First-principles data

r2SCAN run on (100)-oriented CaRhGeSi2 surface in I4mm, slab thickness = 8.3 Å finished: average nearest-neighbor distance ⟨dNN⟩ = 2.501 Å, vertical distance between the film's topmost and bottommost nuclei = 6.461 Å, minimum nearest-neighbour distance = 2.285 Å
r2SCAN run on (100)-oriented MnPd10 surface in C2/m, slab thickness = 13.4 Å finished: average nearest-neighbor distance ⟨dNN⟩ = 2.699 Å, vertical distance between the film's topmost and bottommost nuclei = 12.65 Å, minimum nearest-neighbour distance = 2.661 Å
PBEsol run on yttrium monosulphide (YS), (001)-oriented film, ca. 11 Å thick, outermost yttrium exchanged for lutetium finished: average nearest-neighbor distance ⟨dNN⟩ = 2.642 Å, thickness d from the bottommost to the topmost atom = 8.445 Å, nearest-neighbour separation between a substitutional atom and the host film = 2.544 Å
r2SCAN run on (11-20)-oriented Ni2SnSb surface in P-6m2, slab thickness = 9.8 Å finished: average nearest-neighbor distance ⟨dNN⟩ = 2.514 Å, vertical distance between the film's topmost and bottommost nuclei = 7.951 Å, minimum nearest-neighbour distance = 2.479 Å
r2SCAN run on (100)-oriented Rh2PdSn surface in I4/mmm, slab thickness = 8.1 Å finished: average nearest-neighbor distance ⟨dNN⟩ = 2.690 Å, vertical distance between the film's topmost and bottommost nuclei = 6.336 Å, minimum nearest-neighbour distance = 2.642 Å
r2SCAN run on (110)-oriented TaWGe2Si2 surface in P4/mmm, slab thickness = 6.9 Å finished: average nearest-neighbor distance ⟨dNN⟩ = 2.583 Å, vertical distance between the film's topmost and bottommost nuclei = 4.908 Å, minimum nearest-neighbour distance = 2.445 Å
r2SCAN run on (0001)-oriented V3N2 surface in R-3c, slab thickness = 7.1 Å finished: average nearest-neighbor distance ⟨dNN⟩ = 1.897 Å, vertical distance between the film's topmost and bottommost nuclei = 6.448 Å, minimum nearest-neighbour distance = 1.846 Å
r2SCAN run on (11-20)-oriented TiCuAl surface in P-6m2, slab thickness = 8.4 Å finished: average nearest-neighbor distance ⟨dNN⟩ = 2.521 Å, vertical distance between the film's topmost and bottommost nuclei = 6.615 Å, minimum nearest-neighbour distance = 2.375 Å
r2SCAN run on (010)-oriented HfPdSi2 surface in Pmc21, slab thickness = 20.9 Å finished: average nearest-neighbor distance ⟨dNN⟩ = 2.545 Å, vertical distance between the film's topmost and bottommost nuclei = 19.86 Å, minimum nearest-neighbour distance = 2.448 Å
r2SCAN run on (110)-oriented V5Se4 surface in I4/m, slab thickness = 19.5 Å finished: average nearest-neighbor distance ⟨dNN⟩ = 2.483 Å, vertical distance between the film's topmost and bottommost nuclei = 17.66 Å, minimum nearest-neighbour distance = 2.448 Å
PBEsol run on (100)-oriented Ca2LaIr surface in Pnma, slab thickness = 7.5 Å finished: average nearest-neighbor distance ⟨dNN⟩ = 2.878 Å, vertical distance between the film's topmost and bottommost nuclei = 5.761 Å, minimum nearest-neighbour distance = 2.691 Å
r2SCAN run on (001)-oriented Ta4NbGe3 surface in I4/mcm, slab thickness = 11.4 Å finished: average nearest-neighbor distance ⟨dNN⟩ = 2.644 Å, vertical distance between the film's topmost and bottommost nuclei = 9.804 Å, minimum nearest-neighbour distance = 2.595 Å
r2SCAN run on (010)-oriented Ca3Mg2In3 surface in Immm, slab thickness = 9.8 Å finished: average nearest-neighbor distance ⟨dNN⟩ = 3.112 Å, vertical distance between the film's topmost and bottommost nuclei = 8.212 Å, minimum nearest-neighbour distance = 2.925 Å
r2SCAN run on (11-20)-oriented SrZnGa surface in P63/mmc, slab thickness = 6.8 Å finished: average nearest-neighbor distance ⟨dNN⟩ = 2.777 Å, vertical distance between the film's topmost and bottommost nuclei = 4.411 Å, minimum nearest-neighbour distance = 2.494 Å
PBEsol run on Au2Al, (001)-oriented film, ca. 11 Å thick, outermost gold exchanged for copper finished: average nearest-neighbor distance ⟨dNN⟩ = 2.558 Å, nearest-neighbour separation between a substitutional atom and the host film = 2.494 Å
r2SCAN run on (10-11)-oriented Pd2AuSi4 surface in R-3m, slab thickness = 10.0 Å finished: average nearest-neighbor distance ⟨dNN⟩ = 2.450 Å, vertical distance between the film's topmost and bottommost nuclei = 8.322 Å, minimum nearest-neighbour distance = 2.402 Å